Computed values

According to PBE+U, KNiAlF6 (Imma) has a maximum atom-resolved spin moment of 1.840 μB.